With transition-state theory on ωB97M-V//r2SCAN+rVV10 with a CCSD(T) cluster correction, we obtain for the reaction SiH3Cl(g) → SiH2Cl* + H* (dissociative adsorption; SiH2Cl goes to the Ge atom and H to the Si atom) at the two atoms of one dimer (bare Si and bare Ge) on H-terminated Si(001)-(2×1) except at the reaction site (2.36 nm² slab cell) (remark: r2SCAN+rVV10 missed its lab check on barriers) a log10 of the surface reaction rate constant in s⁻¹, starting from the adsorbed state, at 800 °C of 11.1 and a log10 of the surface reaction rate constant in s⁻¹, starting from the adsorbed state, at 1000 °C of 11.3. Calculations on the reaction SiH2CH3* + H* → SiH2* + CH4(g) (elimination from an adsorbed fragment; the group's CH3 leaves with the other site's H) at two bonded surface atoms (Si-SiH2CH3 and Si-H) on otherwise H-covered Si(110) (1.25 nm² cell) with transition-state theory on r2SCAN+rVV10 (remark: not checked against measurements) yield a lg(k/s⁻¹) for passage through the transition state at 400 °C of -7.5, a lg(k/s⁻¹) for passage through the transition state at 600 °C of -2.6, a lg(k/s⁻¹) for passage through the transition state at 800 °C of 0.4 and a lg(k/s⁻¹) for passage through the transition state at 1000 °C of 2.5. With transition-state theory on r2SCAN+rVV10, we obtain for the reaction O-H* + O-SiCl3* → (O)2SiCl2* + HCl (later ligand exchange; following O-H* + SiCl4 → O-SiCl3* + HCl; the grafted Si is bonded to one O of the surface) on amorphous SiO2 with an areal OH density of 4.1 groups/nm² (1.45 nm² slab cell) (remark: this method missed its lab check on barriers; one patch of a glass that a learned potential made) a log10[k(100 °C)/s⁻¹] of -2.4, a log10[k(200 °C)/s⁻¹] of 0.5, a log10[k(300 °C)/s⁻¹] of 2.3 and a log10[k(400 °C)/s⁻¹] of 3.6.